Calculated properties

rhombohedral bismuth ferrite [R3c, #161], Lu substituting for Bi, site fraction 1/8 / DFT-HSE06 / substitution energy E_sub: -6.02 eV
CoNi2Au3Sn6 [C2/m, #12], (100) slab, d_slab = 12.7 Å / DFT-r2SCAN / work function φ: 4.64 eV
Fe13Si2 [C2/m], (100) surface, 11.3 Å film / HSEsol / calculated bandgap: 0.00 eV
CuZnBi [F-43m, #216] / PET-MAD-S 1.6 (machine-learned potential) / bulk elastic modulus: 75 GPa
Ag9PdCu6 [C2/m, #12], large pair separation / DFT-r2SCAN / minimum distance between the two palladium atoms: 5.098 Å
Ni3Pd3AgBi [Amm2] / WC / magnetization M: 0.10 μB/atom
WPt12 [Im-3, #204], (001) slab, d_slab = 11.1 Å / MACE-MPA-0 (machine-learned potential) / γ_surf: 1.92 J m⁻²
Cd2HgZn2S5 [Cm, #8], (010) slab, d_slab = 7.9 Å / DFT-r2SCAN / γ_surf: 0.41 J m⁻²
TiNi5Cu2 [I4/mmm, #139], (100) slab, d_slab = 5.4 Å / DFT-HSE06 / work function φ: 4.66 eV
Y5Te [P4/mmm], (110) surface, 13.4 Å film / DFT-HSE06 / density of states N(E) averaged over approximately EF ± 0.2 eV: 1.053 states/eV per atom
MgPbSnSe3 [P3m1, #156], (11-20) slab, d_slab = 6.2 Å / DFT-HSE06 / average nearest-neighbor distance: 2.647 Å / extent of the slab's atomic coordinates along the surface normal: 4.407 Å / shortest interatomic distance: 2.487 Å
Hf3ZrP4 [P3m1, #156] / MS-B86bl / density of states N(E) averaged over approximately EF ± 0.4 eV: 0.266 states/eV per atom
ScHf3N4 [Pm-3m, #221] / DFT-r2SCAN / density of states N(E) averaged over approximately EF ± 0.4 eV: 0.268 states/eV per atom
Hf3Zr3C2N4 [P3m1, #156], neutral vacancy on the Zr sublattice (site 3 of 3), 36-site supercell / vdW-DF3-opt1 / density of states N(E) averaged over approximately EF ± 0.4 eV: 0.237 states/eV per atom
Ga4NAs2Sb [Fmm2, #42] / DFT-r2SCAN / average electron effective mass: 0.05 m_e
AlB2PAs2 [Imm2], neutral B-on-As antisite, 30-atom cell, from the pure elements / SCAN+rVV10 (remark: doubtful: it includes the strain energy of another functional's geometry) / formation energy: 2.97 eV